First-principles data

Within rev-vdW-DF2, AgF2H (P63/mmc) (+3% [1-100]/[0001] shear strain) is found to have a shear component of the stress tensor of 0.124 GPa.
Within DFT (LDA), Pb3SnIr2 (Pn-3m) (+4.5% [001]/[110] shear strain) is found to have a shear component of the stress tensor of 0.736 GPa.
PtSnTiS6 (P3m1) (+3.6% [1-100]/[11-20] shear strain) was studied in rVV10, where its shear component of the stress tensor equals 1.789 GPa.
Al4W2Nb5Ti (I4mm) (+1.2% [110]/[001] shear strain) was studied in MACE-MPA-0 (machine-learned potential), where its shear component of the stress tensor equals 0.936 GPa.